Computed values

HSE06 predicts that CsRb3Se2 (space group P-4m2) has a theoretical density of 3.332 g cm⁻³, a mean NN distance of 3.527 angstrom, a lattice parameter a of 5.778 angstrom, a lattice parameter c of 8.171 angstrom and an average Se-site bond length (8 nearest neighbors) of 3.538 angstrom.
PBEsol predicts that TaNbMo2 (space group P4/mmm) has a theoretical density of 11.86 g cm⁻³, a mean NN distance of 2.766 angstrom, a lattice parameter a of 3.196 angstrom, a lattice parameter c of 6.385 angstrom and an average Mo-site bond length (13 nearest neighbors) of 2.931 angstrom.
HSE06 predicts that Sr3OSe2 (space group P-3m1) has a theoretical density of 4.701 g cm⁻³, a mean NN distance of 2.910 angstrom, a lattice parameter a of 4.148 angstrom, a lattice parameter c of 10.36 angstrom and an average Se-site bond length (6 nearest neighbors) of 3.056 angstrom.
r2SCAN predicts that LuTi2Al4 intermetallic (space group I4/mmm) has a theoretical density of 5.032 g cm⁻³, a mean NN distance of 2.714 angstrom, a lattice parameter a of 6.799 angstrom, a lattice parameter c of 5.406 angstrom and an average distance d_avg from Al to the 9 nearest atoms of 2.808 angstrom.
r2SCAN gives Zr2SiGe (space group Pmn21) a theoretical density of 6.454 g cm⁻³, a mean NN distance of 2.647 angstrom, a lattice parameter a of 3.847 angstrom, a unit-cell parameter b of 7.064 angstrom, a lattice parameter c of 5.362 angstrom and an average distance d_avg from Si to the 9 nearest atoms of 2.752 angstrom.
r2SCAN predicts that CaTlO6Cl (space group P312) has a theoretical density of 5.462 g cm⁻³, a mean NN distance of 1.828 angstrom, a lattice parameter a of 5.248 angstrom, a lattice parameter c of 4.792 angstrom and an average Cl-site bond length (6 nearest neighbors) of 1.689 angstrom.
r2SCAN gives sodium lithium iodide (Na3Li2I5) (space group Imm2) a theoretical density of 3.494 g cm⁻³, a mean NN distance of 2.943 angstrom, a lattice parameter a of 4.227 angstrom, a unit-cell parameter b of 21.41 angstrom, a lattice parameter c of 7.536 angstrom and an average Na-site bond length (8 nearest neighbors) of 3.499 angstrom.
r2SCAN gives Zr2Cr3Ir intermetallic (space group R-3m) a theoretical density of 9.570 g cm⁻³, a mean NN distance of 2.640 angstrom, a lattice parameter a of 4.948 angstrom, a lattice parameter c of 13.03 angstrom and an average Cr-site bond length (6 nearest neighbors) of 2.516 angstrom.